DFT results

With G₀W₀@r2SCAN, we obtain for Mn5O8 (C2/m) (start: r²SCAN) a band gap by G0W0 from r2SCAN of 2.05 eV, a least direct gap within one spin by G0W0 from r2SCAN of 2.20 eV, a splitting of the conduction edge between the spins by G0W0 from r2SCAN of 0.00 eV and a splitting of the valence edge between the spins by G0W0 from r2SCAN of 0.00 eV.